[r2SCAN meta-GGA] Cu13Al3 [Amm2]: states at the Fermi level per eV per atom of its element (Cu 3d) = 0.10, states at the Fermi level per eV per atom of its element (Al 3p) = 0.45